DFT results

When a single Rh atom adsorbed at an A-type, square-microfaceted step of Ru(0001) is calculated with transition-state theory on r²SCAN+rVV10 with PBEsol's prefactor (remark: this method missed its lab check on barriers; the slab's magnetism may be an artefact), the step-edge diffusion hop rate per path along the lower side of the step at 25 °C is 0.00048 s⁻¹, the step-edge diffusion hop rate per path along the lower side of the step at 100 °C is 0.79 s⁻¹, the step-edge diffusion hop rate per path along the lower side of the step at 250 °C is 3700 s⁻¹ and the step-edge diffusion hop rate per path along the lower side of the step at 400 °C is 400000 s⁻¹. We ran ωB97M-V//ωB97X-D3(BJ) on the gas-phase dissociative ionization e⁻ + TaCl4(OMe) → TaCl4 + OCH3⁺ (rearranged) + 2 e⁻ (remark: not checked against measurements) and found that its thermochemical onset at 0 K is 11.11 eV. When an Al_{N} center in aluminum nitride (lowest-energy configuration for each charge state) is calculated with DD-r²SCAN (remark: not checked against measurements), the charge-state transition level (0/-) referenced to the VBM is 4.66 eV, the pressure coefficient of ε(0/-1) − EV is 12 meV/GPa and the linear pressure coefficient of E_CBM − ε(0/-1) is 32 meV/GPa. When a pair of neutral H and Cl atoms in vacuum (most stable electronic state found within the spin-unrestricted approach) is calculated with scalar-relativistic r²SCAN, the ⟨S²⟩ value at R = 0.6 Å is 0.00, the ⟨S²⟩ value at R = 0.7 Å is 0.00, the ⟨S²⟩ value at R = 0.8 Å is 0.00, the ⟨S²⟩ value at R = 0.9 Å is 0.00, the ⟨S²⟩ value at R = 1 Å is 0.00 and the ⟨S²⟩ value at R = 1.1 Å is 0.00. When the reaction SiH3N(CH3)2* → N(CH3)2* + SiH3* on Mo(110) is calculated with rev-vdW-DF2 (remark: it probably has a faster way to split), the breaking N-Si bond distance at the TS is 2.60 Å, the magnitude of the TS imaginary frequency with the slab atoms held fixed is 139 cm⁻¹, the Q_ads^TS (Bader, net) is -0.85 e and the zero-point energy correction to the forward activation energy is -0.08 eV. When an O atom (bonded to 2 Ga and 1 Zn; 2.84 Å from the defect) at interstitial H (charge -1; as H on metal; nearest metals In at 1.9 Å, In at 2.0 Å, Ga at 2.6 Å, Ga at 3.1 Å and In at 3.1 Å) in amorphous In-Ga-Zn oxide (In:Ga:Zn = 2:2:1) is calculated with LAK on r²SCAN geometries (remark: such values missed their lab check; a learned potential made the glass; usually not the lowest form at this charge), the ¹⁷O quadrupolar coupling constant C_Q is 4.80 MHz. We ran optB88-vdW//r²SCAN+rVV10 on H2O adsorbed on a full inhibitor layer of (dimethylamino)trimethylsilane (bound by SiMe3(NMe2) → SiC5H14N* + ½ H2; 2.0 per nm²) on W(110) (clean surface) (A = 1.48 nm² per cell) (remark: r2SCAN+rVV10 missed its lab check on layers' densities and losses) and found that its molecular adsorption energy, E(surface + molecule) − E(surface) − E(molecule) is -0.26 eV. We ran r²SCAN on HSE06 geometries on S on O's site in bixbyite In2O3 in Ia-3 (charge +3, spin 1/2, about C1 symmetry, nucleus: O with 4 In at 2.07 to 2.31 Å, 3.26 Å from the atom with the most spin) (remark: this charge is never the stable one; in a test radical the isotropic part was over 25% off the all-electron value) and found that its isotropic hyperfine interaction with the oxygen-17 nucleus is -7.23 MHz and its oxygen-17 anisotropic hyperfine constant b, defined by A∥ = a + 2b is -9.54 MHz. We ran r²SCAN+rVV10 on the band of the Ge-Si stretch of SiH bonded to Ge and two Si (mixed with the motion of the slab's own bonds; one mode per cell) at the reacting site after the step SiH2* → SiH* + H* (bridging neighbouring atoms of two dimers in one row (Si and Ge)) on otherwise clean Si(001)-(2×1) surface (in-plane cell area of 2.4 nm²) (remark: not checked against measurements; this method's intensities are noisy on Si and Ge, and weak ones by twofold or more; the product may have lower forms; less sure, as it couples to atoms that were held) and found that its infrared band strength per cell for out-of-plane polarisation is 0.5 km/mol. We ran ωB97M-V//PBE0-D3(BJ) on the gas-phase reaction Os(CO)3 → Os(CO)2 + CO (remark: this method missed its lab check; unsure, as CCSD(T) disagrees; spin-orbit coupling is treated only roughly; a ground state's spin is unsure) and found that its enthalpy of bond dissociation at 298 K is 166.6 kJ mol⁻¹, its Gibbs free energy of reaction at 298 K and 1 bar is 128 kJ mol⁻¹, its Gibbs free energy of reaction at 500 K and 1 bar is 101 kJ mol⁻¹ and its Gibbs free energy of reaction at 700 K and 1 bar is 75 kJ mol⁻¹. When the gas-phase reaction HfI4 + cyclo[OSiH2OSiH2OSiH2] → Hf(OSiH2OSiH2OSiH2I)I3 (second reactant: a molecular model of a siloxane ring of three Si; surface modeled: silica) is calculated with ωB97M-V//ωB97X-D3(BJ) (remark: not checked against measurements), the activation enthalpy ΔH‡ at 298 K for the singlet pathway from isolated reactants is 53.4 kJ mol⁻¹. When a Hf atom (bonded to 5 O at 2.02 to 2.44 Å and 1 Hf at 3.73 Å; 2.1 Å from the defect's centre; 1.5 Å into the monoclinic HfO2 from the interface) at an O vacancy (charge -2; 1.8 Å into the monoclinic HfO2 from the interface) in a stack of interface model of monoclinic HfO2(001) on a-SiO2 is calculated with HSE06 ΔSCF (remark: atoms' shifts narrowly missed their lab check; one small model of the interface; the frozen core made Hf's shifts 21% too large in test molecules), the EB(Hf 4f, with defect) − EB(Hf 4f, same atom without defect) is -1.97 eV. We ran PBEsol on perovskite-type BaTiO3 (epitaxial (110) film, 0% in-plane biaxial strain, R3m symmetry) (remark: not checked against measurements) and found that its strain energy referenced to the fully relaxed, stress-free cell is -0.1 meV per formula unit and its average in-plane stress (tensile positive) is 0.2 GPa. We ran RPBE//rev-vdW-DF2 on the reaction Ti(cyclo[CCHCHCHCHCH])(C6H6)* → Ti(C6H6)* + cyclo[CCHCHCHCHCH]* on Al-terminated γ-TiAl(110) (remark: this method puts whole depositions too far uphill; may include the slab's own magnetism) and found that its ΔE of reaction with adsorbates at infinite separation is -0.40 eV. When C-doped polar orthorhombic Hf0.5Zr0.5O2 (Pca2₁) with C on 12.5% of cation sites (0 GPa, Hf14Zr14C4O64 quasirandom supercell, single configuration, single domain, 1-axis on the long axis, 3-axis on the polarization vector as defined from cubic fluorite) is calculated with HSE06 (remark: not checked against measurements; functionals disagree widely), the piezoelectric stress constant e33 is -0.40 C m⁻². We ran optB86b-vdW on a 5-layer stack of WSe2 in AbA BcB AbA BcB CbC stacking (stacking written from the bottom layer up, anion sites capitalized) (remark: not checked against measurements) and found that its interlayer distance between the facing atomic planes of layers 1 and 2 from the bottom is 3.197 Å, its interlayer distance between the facing atomic planes of layers 2 and 3 from the bottom is 3.199 Å, its interlayer distance between the facing atomic planes of layers 3 and 4 from the bottom is 3.199 Å and its interlayer distance between the facing atomic planes of layers 4 and 5 from the bottom is 3.187 Å. When the initial uptake of Ge2H6 with no inhibitor on bare Si(100), with buckled dimers (p(2×2)) versus methylated amorphous SiO2 (a model of SiOCH), with 2.8 Si-CH3 and 1.4 OH per nm² (at 10 Pa precursor) is calculated with transition-state theory on optB88-vdW//r²SCAN+rVV10 (no better than guessing on published processes) (remark: r2SCAN+rVV10 missed its lab check on sticking probabilities; first steps on ideal surfaces, not a film's selectivity; one patch of a glass that a learned potential made; the limits are for a further step that takes 1 s or no time; the slab may have a lower form; this approach missed its lab check on selectivity), the lower-limit uptake-rate ratio of bare silicon to SiOCH at 600 °C (log10 scale) is 9.3 and the log10 uptake rate ratio (bare Si/SiOCH, 600 °C, upper bound) is 11.2. When the gas-phase dissociation TeHMe → TeMe + H is calculated with CCSD(T)//ωB97X-D3(BJ) (remark: not checked against measurements), the bond cleavage energy at 0 K is 2.68 eV. We ran ωB97M-V/SMD//B3LYP-D4 on the first transition state in the aqueous cleavage of the Si-N bond of Si(NH2)2-NH in the ring Si(NH2)2NH(SiH2NH)2 (a cluster model of silicon nitride) by HF2⁻ (3 further explicit waters, etchant at 1 mol/L, associative path; at this point: Si-F forms) and found that its Wiberg index of the scissile Si–N bond to the leaving group is 0.75, its intrinsic atomic orbital partial charge on the central silicon atom is 1.74 e, its IAO atomic charge on the departing N atom is -1.20 e and its Wiberg bond index (WBI) for the incipient Si–F bond is 0.16. When the prereaction complex for Si(OCH3)3(CH2CH2CH3)(g) + HOSiH2OSiH2OH(g) → Si(OCH3)2(CH2CH2CH3)(OSiH2OSiH2OH)(g) + CH3OH(g) (singlet; second reactant: a molecular model of a pair of neighbouring silanols; surface modeled: silica) is calculated with ωB97X-D3(BJ), the r(Si–O) of the scissile bond is 1.66 Å, the silicon-oxygen bond order from Mayer analysis for the bond that the reaction breaks is 1.06, the r(H–O) of the scissile bond is 0.98 Å, the hydrogen-oxygen bond order from Mayer analysis for the bond that the reaction breaks is 0.91, the Si-O internuclear distance for the bond formed in going from reactants to products is 3.83 Å and the Mayer bond order of the Si–O bond formed in the reaction is 0.00. When lanthanum oxide in P-3m1 (A-type structure, in shear on (11-20) along [0001], other stresses relaxed) is calculated with PBEsol (remark: the indices depend on the axes' setting, which may be turned 180° about c from the usual one), the shear force per unit deformed area at 38.5% shear strain is 5.67 GPa. We ran transition-state theory on ωB97M-V//r²SCAN+rVV10 on the reaction O-H* + Ru(chd)(CO)3 → O-Ru(CO)3(chd·H)* (Ru(chd)(CO)3 = tricarbonyl(1,3-cyclohexadiene)ruthenium) on amorphous SiO2 with 4.1 OH per nm² (1.45 nm² cell, gas at 10 Pa) (remark: r2SCAN+rVV10 missed its lab check on sticking probabilities; an approximate top, which may be no true saddle; one patch of a glass that a learned potential made; the slab has a lower form) and found that its Arrhenius activation energy for reaction from the adsorbed state (250 °C) is 0.75 eV, its lg(k/s⁻¹) for the reaction starting from the adsorbed state, 250 °C is 6.2, its log10(k_rev/s⁻¹) at 250 °C is 8.8 and its log10 of the site-normalized forward reaction rate in s⁻¹ at 250 °C, treating the reaction as irreversible is -0.5. We ran rev-vdW-DF2//r²SCAN+rVV10 on the reaction PH3(g) + H* → PH2* + H2(g) (exchange with a surface group; the two bonds swap partners) at a surface Sn atom next to Ge on H-covered Ge(001)-2×1 (2.56 nm² cell) (remark: not checked against measurements) and found that its Ea (relative to the adsorbed state) is 1.52 eV, its relative energy of the transition state (zero = separated reactants) is 1.35 eV, its reverse barrier from the adsorbed products is 1.86 eV and its max(Ej − Ei) over all states i and later states j of the reaction path, including the desorbed state is 1.52 eV. We ran ωB97M-V//PBE0-D3(BJ) on the gas-phase reaction AlH3 → AlH + H2 (remark: not checked against measurements) and found that its single-step enthalpy barrier at 298 K is 269.9 kJ mol⁻¹, its one-step free-energy barrier, ΔG‡, at T = 298 K and p = 1 bar is 265 kJ mol⁻¹, its one-step free-energy barrier, ΔG‡, at T = 500 K and p = 1 bar is 261 kJ mol⁻¹ and its one-step free-energy barrier, ΔG‡, at T = 700 K and p = 1 bar is 258 kJ mol⁻¹. We ran HSE06 ΔSCF on an O atom (bonded to 2 Ga at 1.79 to 2.01 Å and 1 Zn at 1.95 Å; 3.5 Å from the defect's centre; 1.5 Å into the amorphous In3GaZn2O8 from the interface) at an O vacancy (charge +2; 0.1 Å into the amorphous In3GaZn2O8 from the interface) in a stack of amorphous Al2O3 film on amorphous In3GaZn2O8 (remark: atoms' shifts narrowly missed their lab check; one small model of the interface; includes a wider rearrangement of the stack; atoms move off their sites) and found that its EB(O 1s, with defect) − EB(O 1s, same atom without defect) is 1.14 eV. We ran binary-encounter-Bethe (BEB) theory on Hartree-Fock orbitals with an ωB97M-V threshold on gaseous GeH2Br (name: bromogermyl radical) (remark: not checked against measurements) and found that its total ionization cross section at an incident electron energy of 70 eV is 8.36 Å², its total ionization cross section at an incident electron energy of 100 eV is 7.71 Å², its total ionization cross section at an incident electron energy of 200 eV is 5.65 Å², its total ionization cross section at an incident electron energy of 500 eV is 3.11 Å² and its total ionization cross section at an incident electron energy of 1000 eV is 1.83 Å². When the intermediate in the aqueous cleavage of the Si-C bond of Si(CH2SiH3)2F-CH2SiH3 (a cluster model of SiC or SiCO) by acid hydrolysis with H3O⁺ (3 further explicit waters, etchant at 1 mol/L, direct path with no adduct; at this point: with the bond whole) is calculated with ωB97M-V/SMD//B3LYP-D4, the Wiberg index of the scissile Si–C bond to the leaving group is 0.47, the intrinsic atomic orbital partial charge on the central silicon atom is 1.74 e and the IAO atomic charge on the departing C atom is -1.01 e. We ran detailed balance with unit sticking on rev-vdW-DF2 on CpH adsorbed on Al-terminated θ-CuAl2(001) (remark: this method missed its lab check on binding energies) and found that its log10(k_des/s⁻¹) at 200 °C is 2.3, its log10(k_des/s⁻¹) at 300 °C is 5.0 and its log10(k_des/s⁻¹) at 400 °C is 6.9. We ran r²SCAN on S migration by the interstitial mechanism in alpha-Al2O3 in R-3c (path: the lowest for long-range travel, charge +2) (remark: a rival form or path lies close; not checked against measurements) and found that its volume of migration, defined as +∂Em/∂p is 2.9 Å³, its dE_m/dε for in-plane biaxial strain, (001) plane (ε > 0 in tension) is -39 meV/%, its (∂Em/∂ε)_min over orientations, uniaxial stress along [100], tension positive is -98 meV/% and its largest (most positive) strain coefficient of the migration energy among orientations, under uniaxial tension along [100] is 104 meV/%. We ran rev-vdW-DF2//r²SCAN+rVV10 on iPrOH adsorbed on Ge(100)-(2×1), with one H on each dimer atom (coverage 0.78 per nm², intact) (remark: not checked against measurements) and found that its Ead (negative values indicate attraction to the surface) is -0.32 eV. When an O atom (bonded to 3 Ga at 1.83 to 1.91 Å) (the higher in coupling of 2 such) in amorphous-phase Ga2O3 (defect-free quenched configuration #2) is calculated with LAK on r²SCAN geometries (remark: such values missed their lab check; a learned potential made the glass), the ¹⁷O quadrupolar coupling constant C_Q is 5.85 MHz. When inward transport of boron atoms at the (111)-oriented rhodium surface (1.8 boron atoms nm⁻², surface to subsurface (depth ≤ 2.15 Å), most stable site in each region) is calculated with r²SCAN+rVV10 on rescaled rev-vdW-DF2 geometries (remark: not checked against measurements; the slab may have a lower magnetic state), the overall activation barrier Ea (not ZPE-corrected) is 1.32 eV.